ScIrAl (Pnma) / DFT-r2SCAN / ΔH_f -1.04 eV atom⁻¹
NaRuGe (I-42m) / DFT-r2SCAN / ΔH_f -0.13 eV atom⁻¹
Li₂NCl₂ (I4/mmm) / DFT-r2SCAN / ΔH_f -1.65 eV atom⁻¹
Li₅BO₄ (Pmmn) / r2SCAN+rVV10 / ΔH_f -2.27 eV atom⁻¹
SrHgBr₄ (I4₁/a) / r2SCAN+rVV10 / ΔH_f -1.46 eV atom⁻¹
Ni₄Sb₂O₉ (Cc) / r2SCAN+U / ΔH_f -1.43 eV atom⁻¹
AuGaTe2 (I-42d) / r2SCAN+rVV10 / ΔH_f -0.22 eV atom⁻¹
TlLaO₂ (R3̄m) / r2SCAN+rVV10 / ΔH_f -2.49 eV atom⁻¹